Simulation summary

crystal  space group  theory  result
trigonal MgBePH  P3m1  DFT-r2SCAN  average volume per atom 12 Å³/atom
trigonal MgCdBe$_{4}$Te$_{6}$  P3m1  DFT-PBEsol  elastic modulus C$_{13}$ 28.53 GPa; elastic modulus C$_{33}$ 111.0 GPa; elastic modulus C$_{44}$ 19.61 GPa; Hill-averaged Poisson ratio 0.286; polycrystalline longitudinal sound velocity 4.051 km s⁻¹; polycrystalline shear wave velocity 2.217 km s⁻¹